Simulation summary

LAK on r2SCAN geometries gives a Zn atom (bonded to 4 O; 2.92 Å from the defect) at interstitial H (charge +1; as a hydroxyl; nearest metals Zn at 2.5 Å, In at 2.6 Å, Zn at 2.6 Å, Zn at 2.6 Å and Zn at 2.6 Å) in amorphous oxide of In and Zn in the atomic ratio 1:3 (remark: such values missed their lab check; a learned potential made the glass) a ⁶⁷Zn quadrupolar coupling constant C_Q of 18.3 MHz.